Relaxed structures from a DFT study of interstitial Li at the P core of the 30° Shockley partial in InP (F-43m)

They can include metastable forms and reference structures, such as a clean host or a free molecule. Learned potentials proposed many of the starting structures, and made any amorphous part.

The defect in the dipole's cell (In288LiP288, charge -3), relaxed in r2SCAN:
577
Lattice="22.3452 -20.4671 0.9988 21.172 20.4671 -0.9253 0 0 16.707" pbc="T T T"
P 13.011 9.793 -0.403
In 27.558 7.229 -0.254
P 27.527 9.785 -0.253
In 15.439 10.633 -0.272
In 29.922 10.67 -0.34
In 17.96 3.824 -0.15
P 17.898 6.382 -0.224
P 25.152 6.377 -0.193
In 20.315 7.224 -0.188
P 20.293 9.782 -0.203
In 22.706 10.633 -0.198
P 15.47 13.195 -0.245
P 22.715 13.191 -0.157
In 17.895 14.042 -0.167
In 25.124 14.051 -0.194
In 25.223 3.821 -0.133
P 17.968 16.599 -0.071
P 25.174 16.606 -0.108
In 15.718 0.431 0.023
In 22.943 0.414 0.024
In 20.393 17.466 -0.046
P 13.312 -0.422 0.118
In 27.999 -2.982 0.235
In 13.491 -2.991 0.269
P 30.532 -7.229 0.392
P 11.092 -3.85 0.44
P 32.978 -3.74 0.369
In 11.142 -6.404 0.457
In 32.952 -6.321 0.485
P 8.74 -7.255 0.623
In 6.407 -2.974 0.761
In 35.417 -2.929 0.853
P 6.544 -0.421 0.929
In 4.172 0.438 0.975
P 42.947 -0.443 1.12
In 40.56 0.423 1.178
P 35.619 -0.396 1.284
P 4.423 2.991 1.25
In 6.878 3.813 1.321
P 6.932 6.38 1.427
In 35.928 3.883 1.521
P 35.974 6.433 1.557
In 9.369 7.201 1.617
P 33.523 3.125 1.69
In 31.151 7.295 1.702
P 31.134 9.841 1.731
In 11.799 10.673 1.667
P 11.893 2.942 1.751
P 14.251 6.389 1.77
P 28.769 6.389 1.828
P 16.661 9.789 1.827
In 26.317 10.628 1.842
In 14.299 3.83 1.86
In 28.83 3.829 1.889
P 21.529 6.373 1.906
In 16.673 7.23 1.854
In 23.939 7.222 1.895
P 23.91 9.777 1.887
In 19.081 10.635 1.884
P 19.101 13.194 1.924
P 26.308 13.18 1.884
In 21.517 14.049 1.939
P 31.264 -0.455 1.977
P 19.184 2.973 1.956
P 26.432 2.97 1.958
In 21.596 3.817 1.97
P 21.583 16.606 2.034
In 24 17.478 2.002
P 16.904 -0.427 2.145
P 24.18 -0.444 2.107
In 19.313 0.42 2.112
In 26.579 0.415 2.07
P 9.892 -0.561 2.205
P 19.53 -17.484 2.302
In 21.939 -16.622 2.258
P 22.01 -14.063 2.339
In 24.429 -13.213 2.348
In 21.999 -6.395 2.338
P 21.932 -3.84 2.259
In 17.074 -2.979 2.281
In 24.345 -2.996 2.268
In 12.165 0.447 2.302
In 33.508 0.658 2.333
In 17.205 -13.194 2.397
P 24.45 -10.653 2.374
P 17.207 -10.641 2.422
In 19.615 -9.796 2.374
In 26.874 -9.813 2.42
P 26.861 -7.252 2.385
P 19.588 -7.24 2.351
In 14.741 -6.387 2.43
P 14.674 -3.831 2.375
P 29.234 -3.84 2.355
In 31.654 -2.953 2.393
In 12.367 -9.777 2.542
In 29.283 -6.398 2.46
P 31.732 -10.685 2.562
P 12.333 -7.22 2.559
P 34.166 -7.216 2.602
In 9.928 -3.015 2.626
In 7.536 -6.433 2.734
In 36.601 -6.398 2.832
P 7.55 -3.896 2.821
P 36.661 -3.838 2.924
In 39.109 -3.012 3.024
P 3.012 -0.429 3.087
In 7.792 0.455 3.054
P 39.367 -0.462 3.247
In 0.616 0.431 3.156
In 36.979 0.369 3.355
P 8.099 2.978 3.44
P 37.101 2.953 3.571
P 10.583 6.321 3.738
In 34.774 7.279 3.653
In 10.569 3.734 3.769
In 32.382 3.988 3.805
P 32.348 6.516 3.794
In 13.001 7.214 3.84
P 13.01 9.791 3.776
In 29.928 10.655 3.837
In 27.559 7.235 3.919
P 27.528 9.789 3.922
In 15.435 10.638 3.906
P 15.461 13.203 3.932
P 15.54 2.969 3.977
P 30.039 2.967 3.963
In 17.957 3.82 4.032
In 25.22 3.82 4.038
P 17.895 6.377 3.955
P 25.156 6.376 3.98
In 20.313 7.223 3.989
P 20.292 9.78 3.973
In 22.705 10.633 3.979
P 22.717 13.19 4.02
In 17.887 14.043 4.014
In 25.126 14.05 3.988
In 30.125 0.387 4.104
P 22.819 2.967 4.063
P 17.953 16.601 4.118
P 25.175 16.608 4.079
In 20.377 17.467 4.13
P 27.736 -0.453 4.194
P 20.571 -0.438 4.186
In 22.968 0.414 4.179
P 23.137 -17.476 4.341
In 25.564 -16.621 4.343
In 20.713 -2.989 4.335
In 15.71 0.423 4.251
In 18.32 -16.632 4.398
P 25.636 -14.06 4.438
In 20.803 -13.213 4.432
P 23.214 -7.247 4.432
In 18.375 -6.393 4.437
P 25.569 -3.85 4.374
P 18.311 -3.84 4.358
In 27.987 -2.997 4.418
P 13.311 -0.439 4.415
P 18.394 -14.07 4.471
In 28.065 -13.217 4.506
P 20.819 -10.653 4.459
P 28.095 -10.651 4.521
In 16.001 -9.796 4.515
In 23.234 -9.805 4.458
P 15.972 -7.245 4.496
In 25.634 -6.407 4.462
P 32.99 -3.728 4.542
In 13.482 -2.988 4.479
P 13.597 -10.642 4.595
In 30.524 -9.799 4.631
P 30.535 -7.222 4.569
In 11.134 -6.392 4.681
In 32.955 -6.313 4.66
P 11.094 -3.833 4.732
P 8.741 -7.267 4.808
In 6.416 -3.003 4.941
In 35.455 -2.972 5.024
P 6.63 -0.445 5.14
In 33.591 0.653 5.131
In 4.23 0.435 5.189
P 42.898 -0.439 5.291
In 40.505 0.426 5.372
P 4.426 2.991 5.435
P 35.834 -0.471 5.486
In 6.866 3.839 5.514
P 6.927 6.398 5.611
In 35.955 3.891 5.671
P 35.982 6.438 5.724
In 9.365 7.211 5.797
In 11.797 10.675 5.843
P 11.838 2.877 5.93
P 33.566 3.103 5.862
P 14.233 6.354 5.948
In 31.143 7.292 5.903
P 31.134 9.832 5.916
In 14.268 3.784 6.036
In 28.818 3.829 6.029
P 28.761 6.387 6.001
In 16.657 7.213 6.03
P 16.653 9.776 6
In 26.317 10.623 6.021
P 19.204 2.975 6.129
P 26.423 2.968 6.13
In 21.611 3.822 6.146
P 21.535 6.376 6.081
In 23.945 7.222 6.069
P 23.909 9.776 6.063
In 19.074 10.624 6.059
P 19.097 13.183 6.097
P 26.306 13.175 6.066
In 21.511 14.043 6.114
P 31.468 -0.382 6.181
P 21.569 16.601 6.205
In 23.98 17.476 6.179
P 17.014 -0.444 6.288
P 24.155 -0.449 6.289
In 19.393 0.426 6.272
In 26.543 0.413 6.266
In 21.928 -16.62 6.434
P 21.929 -3.842 6.434
In 17.116 -2.995 6.449
In 24.341 -2.999 6.446
P 19.515 -17.481 6.478
P 22.005 -14.06 6.516
In 24.423 -13.206 6.525
In 19.616 -9.796 6.55
P 19.587 -7.241 6.527
In 21.998 -6.396 6.514
P 14.733 -3.873 6.526
P 29.261 -3.815 6.529
In 17.212 -13.193 6.569
P 17.209 -10.641 6.596
P 24.45 -10.646 6.551
In 26.875 -9.804 6.602
P 26.869 -7.24 6.563
In 14.77 -6.423 6.598
In 29.293 -6.379 6.637
In 31.684 -2.908 6.57
In 12.092 0.382 6.555
P 31.73 -10.679 6.741
In 12.387 -9.849 6.7
P 12.382 -7.311 6.697
P 34.162 -7.215 6.778
In 7.537 -6.449 6.916
In 9.936 -3.103 6.918
In 36.596 -6.402 7.019
P 7.533 -3.906 7.022
P 36.647 -3.844 7.13
In 39.086 -2.994 7.209
P 2.972 -0.43 7.239
In 0.589 0.437 7.304
In 7.666 0.439 7.322
P 39.304 -0.44 7.456
In 36.915 0.455 7.603
P 8.084 2.963 7.614
P 9.931 -0.639 7.771
P 37.097 3.011 7.761
In 34.772 7.249 7.833
P 10.576 6.318 7.912
In 10.563 3.732 7.952
In 32.365 3.895 7.954
P 32.357 6.446 7.961
In 12.996 7.211 8.013
P 13.007 9.788 7.95
In 29.917 10.641 8.017
P 15.566 2.969 8.142
P 29.999 2.996 8.129
P 17.902 6.384 8.128
In 27.556 7.219 8.099
P 27.522 9.773 8.1
In 15.434 10.628 8.081
P 15.465 13.191 8.108
In 30.176 0.449 8.211
P 22.826 2.967 8.244
In 17.976 3.831 8.199
In 25.228 3.82 8.219
P 25.151 6.374 8.159
In 20.318 7.226 8.164
P 20.29 9.781 8.15
In 22.703 10.629 8.155
P 22.705 13.185 8.198
In 17.889 14.039 8.186
In 25.113 14.039 8.165
P 27.782 -0.437 8.343
P 17.955 16.596 8.281
P 25.137 16.592 8.255
In 20.375 17.466 8.306
P 20.578 -0.437 8.383
In 15.866 0.434 8.374
In 22.97 0.414 8.373
P 23.128 -17.473 8.516
In 25.554 -16.614 8.523
P 18.322 -3.846 8.544
In 20.722 -2.99 8.517
P 13.534 -0.496 8.47
In 18.329 -16.618 8.582
P 25.63 -14.055 8.614
In 20.803 -13.206 8.611
P 20.819 -10.646 8.638
In 23.235 -9.799 8.637
P 23.216 -7.241 8.61
In 18.38 -6.4 8.618
In 25.636 -6.399 8.639
P 25.576 -3.841 8.55
In 13.557 -3.049 8.631
In 27.997 -2.983 8.587
P 18.393 -14.057 8.652
In 28.062 -13.221 8.697
P 28.093 -10.654 8.703
In 15.999 -9.812 8.696
P 15.979 -7.26 8.682
P 30.53 -7.224 8.747
P 32.977 -3.737 8.722
P 13.597 -10.671 8.782
In 30.52 -9.799 8.81
In 11.187 -6.58 8.822
In 32.951 -6.318 8.839
P 11.238 -4.07 8.834
P 8.746 -7.288 8.984
In 6.359 -2.999 9.122
In 35.417 -2.926 9.206
P 6.409 -0.446 9.331
In 4.072 0.46 9.382
P 42.921 -0.442 9.462
In 40.541 0.427 9.524
P 35.622 -0.393 9.636
P 4.407 3 9.618
In 6.872 3.806 9.709
P 6.926 6.373 9.795
In 35.928 3.882 9.877
P 35.972 6.432 9.919
P 9.985 -0.657 10.031
P 33.522 3.125 10.045
In 9.362 7.204 9.976
In 11.796 10.673 10.02
P 11.9 2.911 10.076
P 14.249 6.377 10.118
In 31.149 7.276 10.057
P 31.138 9.817 10.085
In 14.309 3.816 10.199
In 28.829 3.821 10.243
P 28.765 6.379 10.183
In 16.671 7.225 10.206
In 23.945 7.225 10.248
P 16.657 9.784 10.18
P 23.912 9.78 10.239
In 19.076 10.63 10.237
In 26.32 10.629 10.195
P 26.317 13.182 10.235
P 31.263 -0.454 10.333
P 19.204 2.977 10.305
P 26.431 2.966 10.313
In 21.61 3.824 10.321
P 21.536 6.379 10.258
P 19.091 13.188 10.277
In 21.505 14.042 10.294
In 26.579 0.413 10.428
P 21.554 16.598 10.388
In 23.962 17.47 10.36
P 17.015 -0.44 10.491
P 24.181 -0.443 10.47
In 12.264 0.393 10.473
In 19.394 0.428 10.469
In 21.929 -16.616 10.614
P 21.934 -3.839 10.619
In 17.128 -2.992 10.633
In 24.347 -2.995 10.625
P 19.52 -17.481 10.656
P 22.003 -14.057 10.694
In 24.422 -13.208 10.705
P 24.445 -10.648 10.729
In 19.614 -9.796 10.731
P 19.588 -7.24 10.712
P 26.858 -7.249 10.742
In 21.999 -6.394 10.694
P 14.749 -3.878 10.724
P 29.232 -3.838 10.71
In 31.653 -2.953 10.748
In 33.509 0.658 10.687
In 17.203 -13.196 10.754
P 17.205 -10.643 10.783
In 26.87 -9.81 10.783
In 14.777 -6.428 10.78
In 29.281 -6.396 10.816
In 9.984 -3.124 10.828
P 31.728 -10.684 10.917
In 12.396 -9.876 10.896
P 12.401 -7.344 10.905
P 34.164 -7.217 10.954
In 7.546 -6.427 11.084
In 36.598 -6.399 11.185
P 7.569 -3.881 11.162
P 36.657 -3.839 11.278
In 7.85 0.361 11.323
In 39.104 -3.011 11.379
P 2.913 -0.438 11.452
In 0.544 0.44 11.514
P 39.364 -0.461 11.602
In 36.977 0.371 11.71
P 8.151 2.899 11.773
P 37.096 2.955 11.93
In 34.778 7.271 12.026
In 10.604 3.723 12.109
P 10.589 6.312 12.08
P 13.01 9.79 12.126
In 32.382 3.986 12.162
P 32.349 6.513 12.152
In 13.004 7.214 12.187
In 29.926 10.645 12.184
P 15.557 2.976 12.319
P 30.038 2.967 12.319
P 17.902 6.383 12.306
P 25.155 6.375 12.335
In 20.318 7.225 12.341
In 27.559 7.231 12.273
P 20.294 9.782 12.326
P 27.526 9.783 12.275
In 15.434 10.638 12.258
In 22.707 10.633 12.331
P 15.459 13.202 12.285
In 25.123 14.049 12.334
P 22.819 2.968 12.421
In 17.972 3.827 12.377
In 25.22 3.819 12.393
P 22.715 13.189 12.37
In 17.884 14.042 12.369
P 25.167 16.603 12.415
In 15.772 0.431 12.537
In 22.972 0.416 12.549
In 30.124 0.387 12.462
P 17.946 16.6 12.474
In 20.368 17.465 12.491
P 13.399 -0.465 12.594
P 27.735 -0.453 12.553
P 20.577 -0.435 12.574
P 23.123 -17.471 12.697
In 25.551 -16.612 12.71
P 18.321 -3.839 12.735
P 25.567 -3.847 12.733
In 20.721 -2.987 12.7
In 18.314 -16.63 12.755
P 18.39 -14.067 12.83
P 25.63 -14.053 12.795
In 20.798 -13.21 12.789
P 20.815 -10.65 12.818
In 23.23 -9.802 12.815
P 23.211 -7.244 12.791
In 18.38 -6.393 12.802
In 25.631 -6.404 12.819
In 13.518 -3.016 12.786
In 27.986 -2.996 12.774
In 28.066 -13.229 12.878
P 28.096 -10.659 12.88
In 16.002 -9.799 12.881
P 15.978 -7.247 12.874
P 30.534 -7.225 12.923
P 11.16 -3.95 12.916
P 32.989 -3.729 12.897
P 13.602 -10.653 12.988
In 30.522 -9.802 12.988
In 11.165 -6.486 12.966
In 32.954 -6.314 13.014
P 8.747 -7.278 13.151
In 6.394 -2.967 13.271
In 35.455 -2.972 13.379
P 6.575 -0.42 13.43
In 4.194 0.431 13.499
In 33.593 0.651 13.487
P 42.877 -0.442 13.665
In 40.49 0.425 13.736
P 35.836 -0.473 13.843
P 4.434 2.984 13.781
In 6.904 3.763 13.861
In 35.954 3.893 14.035
P 6.941 6.344 13.959
P 35.982 6.441 14.098
In 9.37 7.191 14.147
P 33.566 3.103 14.218
In 11.796 10.67 14.195
P 11.892 2.94 14.26
P 14.251 6.383 14.296
In 31.144 7.301 14.258
P 31.133 9.843 14.27
P 9.864 -0.647 14.394
In 14.304 3.822 14.38
In 28.818 3.833 14.385
P 21.532 6.374 14.436
P 28.762 6.392 14.356
In 16.672 7.228 14.382
In 23.942 7.22 14.424
P 16.66 9.788 14.354
P 23.908 9.774 14.417
In 19.081 10.631 14.413
In 26.315 10.621 14.373
P 26.301 13.171 14.411
P 31.47 -0.383 14.536
P 19.193 2.975 14.485
P 26.423 2.97 14.486
In 21.604 3.818 14.501
P 19.102 13.189 14.45
In 21.517 14.046 14.467
In 23.994 17.476 14.526
In 12.137 0.415 14.617
In 19.345 0.424 14.641
In 26.541 0.416 14.627
P 21.58 16.602 14.558
P 16.945 -0.43 14.661
P 24.153 -0.447 14.658
P 19.509 -17.482 14.833
In 21.921 -16.618 14.792
P 21.927 -3.84 14.802
In 17.096 -2.982 14.808
In 24.339 -2.997 14.807
P 22.002 -14.059 14.871
In 17.211 -13.19 14.931
In 24.42 -13.205 14.883
P 24.449 -10.645 14.905
In 19.615 -9.793 14.911
P 19.585 -7.238 14.894
P 26.87 -7.24 14.916
In 21.997 -6.395 14.875
P 14.703 -3.842 14.893
P 29.261 -3.816 14.884
In 31.684 -2.908 14.925
P 17.207 -10.637 14.965
In 26.875 -9.803 14.956
In 14.755 -6.397 14.957
In 29.294 -6.38 14.991
In 9.899 -3.123 14.963
P 31.731 -10.694 15.092
In 12.377 -9.808 15.076
P 12.358 -7.259 15.076
P 34.162 -7.219 15.131
In 7.528 -6.445 15.253
P 7.519 -3.908 15.334
In 36.596 -6.404 15.374
P 36.647 -3.846 15.485
In 39.087 -2.997 15.568
P 2.982 -0.431 15.582
In 7.881 0.367 15.595
In 0.6 0.435 15.662
P 39.305 -0.444 15.824
In 36.917 0.451 15.963
P 8.135 2.92 15.974
P 37.1 3.006 16.118
In 34.765 7.28 16.197
In 10.589 3.724 16.301
In 32.366 3.903 16.308
P 10.59 6.314 16.264
P 32.356 6.456 16.317
In 13.004 7.217 16.366
P 15.542 2.978 16.503
P 30.001 3.001 16.483
In 30.179 0.453 16.564
P 22.818 2.967 16.6
Li 10.702 -1.04 16.736
P 20.541 -0.435 16.748
P 27.787 -0.436 16.697
P 23.136 -17.475 16.864
In 18.331 -16.621 16.939
In 25.565 -16.62 16.867
P 18.294 -3.833 16.908
P 25.58 -3.841 16.905
In 20.7 -2.987 16.876
P 18.397 -14.06 17.008
P 25.636 -14.06 16.963
In 20.805 -13.208 16.968
In 28.071 -13.232 17.031
P 28.097 -10.663 17.048
P 20.823 -10.649 16.993
In 23.237 -9.801 16.992
P 15.957 -7.235 17.047
P 23.22 -7.243 16.965
In 18.364 -6.388 16.978
In 25.639 -6.399 16.992
In 15.99 -9.79 17.056
P 13.583 -10.632 17.156
In 30.523 -9.805 17.16
